Q: What does r2SCAN+rVV10 give for VTaB4 [Pmma]?
A: The E_f is -0.72 eV/atom.

Q: What does MS-PBEl give for Co7Ti [P-6m2] (remark: doubtful: it includes the strain energy of another functional's geometry)?
A: The E_f is -0.06 eV/atom.